* BeNiMnO$_4$ (space group P4$_1$22): r²SCAN+U mass density 5.08 g/cm^3, formation energy with respect to competing phases 88 meV atom⁻¹